In experiments on unstrained Mo (Im-3m), the resistivity is 5.2 μΩ cm (bulk). Within r2SCAN, Mo (+3% [111] uniaxial strain) is found to have a bulk resistivity at room temperature of 6 μΩ·cm.